* PdNi4Cu4 (I4/mmm), (110) surface, 10.7 Å film: MS-B86bl average DOS within approximately ±0.2 eV of the Fermi level 0.735 states/eV per atom, spin polarisation in the vicinity of the Fermi level -46.32 %, maximum spin magnetic moment on a single atom 0.898 Bohr magnetons
* Nb<sub>3</sub>Ti<sub>4</sub> (P2<sub>1</sub>/m, monoclinic), neutral Ti antisite on the Nb site (site 2 of 3), Nb-rich limit, 28-atom supercell: PET-OMAD-S (machine-learned potential) E<sub>form</sub> -0.05 eV
* MnYSiN(100) surface (P4/nmm, tetragonal), 7.2-Å-thick slab: GGA-PBEsol average DOS within approximately ±0.2 eV of the Fermi level 0.544 states/eV per atom, spin polarisation in the vicinity of the Fermi level -14.70 %, maximum spin magnetic moment on a single atom 2.546 Bohr magnetons
* Pd<sub>5</sub>Y<sub>2</sub>Si<sub>2</sub> (P4/mmm, tetragonal), As-for-Si substitution, 1 out of 8: GGA-PBEsol average DOS within approximately ±0.4 eV of the Fermi level 0.328 states/eV per atom